With optB88-vdW, we obtain for a 2D form of MoO₂Br₂ (under an in-plane biaxial strain of -0.5%) an electron affinity χ of 5.99 eV.
Calculations on a sheet of PbSnO2 with DFT-r2SCAN (remark: doubtful) yield an electron affinity χ of 3.11 eV.
Calculations on a 2D form of Hf₃ZrSe₈ (under an in-plane biaxial strain of +2.25%) with WC yield an electron affinity χ of 5.10 eV.
Calculations on a sheet of Ge2MoCrTe6 (+1% uniaxial strain in its plane, at right angles to a shortest lattice vector) with PW91 yield an electron affinity χ of 4.79 eV.
With DFT-PBE, we obtain for a 2D form of As₂S₃ an electron affinity χ of 3.79 eV.
Calculations on a 2D form of SnS with DFT-PBEsol (remark: doubtful) yield an electron affinity χ of 4.35 eV.
With AM05, we obtain for a 2D form of AsSbSTe₂ (remark: doubtful: the k-points may have missed a band edge, or a crossing of bands) an electron affinity χ of 4.77 eV.
With DFT-PBE, we obtain for a 2D form of InSe an electron affinity χ of 4.53 eV.
Calculations on a sheet of CdZnCl4 (+1.2% biaxial strain in its plane) with DFT-PBE yield an electron affinity χ of 3.98 eV.
Calculations on a 2D form of SnPbBi₄Te₈ with DFT-r2SCAN (remark: doubtful) yield an electron affinity χ of 5.21 eV.
Calculations on a sheet of PdPtSe2S2 with HSE06@PBE yield an electron affinity χ of 3.87 eV.
Calculations on a 2D form of Bi₄S₃Te₃ (uniaxial ΔL/L_0 = +1% along the in-plane direction orthogonal to a shortest lattice vector) with DFT (LDA) (remark: doubtful) yield an electron affinity χ of 4.61 eV.
With DFT-PBEsol, we obtain for a 2D form of GeBi₂SeTe₃ (remark: doubtful) an electron affinity χ of 4.28 eV.
With DFT-PBEsol, we obtain for a 2D form of SnSe₂ (under an in-plane biaxial strain of +6%) an electron affinity χ of 5.49 eV.
With DFT-r2SCAN, we obtain for a 2D form of As₄P₃I₃ (under an in-plane biaxial strain of +2%) (remark: doubtful) an electron affinity χ of 5.32 eV.
With DFT-r2SCAN, we obtain for a sheet of WSeTe (+2.4% biaxial strain in its plane) an electron affinity χ of 3.99 eV.